formula & system & method & remark & result \\
\hline
the aqueous cleavage of the Si-N bond of Si(NHSiH3)3-NH2 (a cluster model of silicon nitride) by HF with HCl & 3 further explicit waters, etchant at 1 mol/L, its parts already together, associative path & PBE0-D3(BJ)/SMD//B3LYP-D4 & this method missed its lab check; ωB97M-V's Si-N barriers are far below those from measured etch rates & Gibbs energy of activation at 25 °C taken as the largest increase from the reactants or any preceding minimum 40.5 kJ/mol; log10(k$_{Eyring}$/s⁻¹) per bond at 25 °C with 1 mol/L pre-associated etchant 5.7 \\
Sb on Sn's site beside a vacancy of S in free-standing monolayer 1T-SnS2 & - & dielectric-dependent range-separated hybrid r²SCAN & such values missed their lab check & (0/+) defect level above the top of the valence band 2.37 eV; (0/+) defect level below the bottom of the conduction band 1.21 eV; CTL (+1/0) w.r.t. vacuum -5.65 eV; (-/0) defect level above the top of the valence band 2.70 eV; (-/0) defect level below the bottom of the conduction band 0.89 eV; CTL (0/-1) w.r.t. vacuum -5.33 eV \\